First-principles data

1. SnGe7Si4 (P3m1, No. 156): GFN1-xTB (tight binding) atomic volume 24 A^3/atom
2. t-ZrO2, +1.2% [110] uniaxial strain: DFT (LDA) electron effective mass 0.72 mₑ